Simulation summary

## SnTaHf6 (space group Pm-3, No. 200)
r²SCAN results
states at the Fermi level: 1.18 per eV per atom

## Y8C3NS4 (space group R-3m, No. 166)
r²SCAN results
states at the Fermi level: 0.14 per eV per atom

## Hf5Sc3P8 (space group R-3m, No. 166)
r²SCAN results
states at the Fermi level: 0.36 per eV per atom

## AuIr2Y5 (space group I4/mcm, No. 140)
r²SCAN results
states at the Fermi level: 0.61 per eV per atom

## CaGe (space group Cmcm, No. 63)
r²SCAN results
states at the Fermi level: 0.34 per eV per atom

## Ba6AuGa2N (space group P21/c)
r²SCAN results
states at the Fermi level: 0.40 per eV per atom

## Y8As4S3 (space group C2/m, No. 12)
r²SCAN results
states at the Fermi level: 0.45 per eV per atom

## Ga2CuNb (space group P4/mmm, No. 123)
r²SCAN results
states at the Fermi level: 0.20 per eV per atom

## GaAu11Y (space group C2/m, No. 12)
r²SCAN results
states at the Fermi level: 0.32 per eV per atom

## Ti3N2 (space group P-3m1, No. 164)
r²SCAN results
states at the Fermi level: 0.67 per eV per atom

## In4Au3PdBa2 (space group P-4m2, No. 115)
r²SCAN results
states at the Fermi level: 0.53 per eV per atom

## Pd3Ru3V2 (space group Pmmm, No. 47)
r²SCAN results
states at the Fermi level: 0.68 per eV per atom

## Ga5Ir (space group I4/mcm, No. 140)
r²SCAN results
states at the Fermi level: 0.32 per eV per atom

## ZnNbMg14 (space group P-6m2, No. 187)
r²SCAN results
states at the Fermi level: 0.42 per eV per atom

## Ru3Nb2Zr (space group P4/mmm, No. 123)
r²SCAN results
states at the Fermi level: 0.91 per eV per atom

## La2Ni2Ga (space group C2/c)
r²SCAN results
states at the Fermi level: 0.68 per eV per atom

## SnNi8Ca3 (space group R3m, No. 160)
r²SCAN results
states at the Fermi level: 0.72 per eV per atom

## Zn4Au4Mg3 (space group Immm, No. 71)
r²SCAN results
states at the Fermi level: 0.32 per eV per atom

## Ni4MgP3 (space group P4/mmm, No. 123)
r²SCAN results
states at the Fermi level: 0.53 per eV per atom

## Ni3TeSe (space group P2_1/m, No. 11)
r²SCAN results
states at the Fermi level: 0.60 per eV per atom

## RuMg4Y9 (space group P6_3/mmc, No. 194)
r²SCAN results
states at the Fermi level: 0.85 per eV per atom

## PtNi4La2Sb3 (space group P-4m2, No. 115)
r²SCAN results
states at the Fermi level: 0.69 per eV per atom

## Co3W (space group Pm-3m, No. 221)
r²SCAN results
states at the Fermi level: 0.32 per eV per atom

## Sn3Zr (space group Cmcm, No. 63)
r²SCAN results
states at the Fermi level: 0.32 per eV per atom